At the LAK ΔSCF on r²SCAN geometries level, an O atom (neighbours Zn at 1.95 Å (which has 4 O), Zn at 1.96 Å (5 O), In at 2.21 Å (6 O), In at 2.28 Å (6 O)) in low-density non-crystalline InGaZnO<sub>4</sub> (mass density 5.53 g/cm³) (undefected host, quenched structure no. 8) (remark: not checked against measurements; a learned potential made the glass) shows an O 1s BE shift vs. mean O BE of the defect-free film of -0.83 eV.